Computed values

When Ru at the Σ5 (001) twist grain boundary in bcc Mo (A = 0.99 nm² per solute) is calculated with DFT (PBEsol) (remark: the same calculation in r2SCAN missed its lab check), the min E_seg vs. substitutional solute in bulk Mo (E_seg < 0: segregation favored) is -1.09 eV.